Calculated properties

Pt$_3$SiGe (space group Cmcm)
functional: r2SCAN meta-GGA
formation energy per atom: -0.57 eV/atom

CsKHfF$_6$ (space group P312)
functional: WC
computed direct gap E$_g$,dir: 7.007 eV

ordered Cd$_{0.5}$Zn$_{0.5}$Se$_{0.75}$Te$_{0.25}$ (space group Pm), applied [001]–[010] shear of +2.25%
functional: PET-OMAD-S (machine-learned potential)
remark: without LO-TO splitting
highest optical phonon frequency at Γ: 208 cm^-1

NaAg$_4$Br$_5$ (space group I4/mmm), -1.6% isotropic strain within the (001) plane
functional: vdW-DF-C09
volume per atom: 22.8 Å³/atom